First-principles data

amorphous In-Ga oxide (In:Ga = 1:5), Ga atom (with a share of the trapped electrons; neighbours O at 1.85, 1.86 and 1.90 Å; nearest metal In at 2.60 Å; 3.16 Å from the defect) at interstitial H (charge -1; as a hydroxyl; nearest metals Ga at 2.6 Å, In at 2.7 Å, Ga at 2.8 Å, Ga at 2.9 Å and Ga at 3.2 Å) by r2SCAN (remark: such values missed their lab check; a learned potential made the glass; metals trap two of the electrons, and in HSE06 such forms are almost never as stable as charge +1; includes a lasting rearrangement of the glass) => ⁷¹Ga C_Q -16.5 MHz, asymmetry parameter η of the electric field gradient tensor 0.88
amorphous In-Ga oxide (In:Ga = 1:2), Ga atom (bonded to 5 O; 3.12 Å from the defect) at interstitial H (charge -1; as a hydroxyl; nearest metals Ga at 2.5 Å, In at 2.7 Å, Ga at 3.1 Å, In at 3.2 Å and Ga at 3.2 Å) by LAK on r²SCAN geometries (remark: such values missed their lab check; a learned potential made the glass; the structure isn't a minimum in HSE06; metals trap two of the electrons, and in HSE06 such forms are almost never as stable as charge +1; includes a lasting rearrangement of the glass) => ⁷¹Ga C_Q 14.0 MHz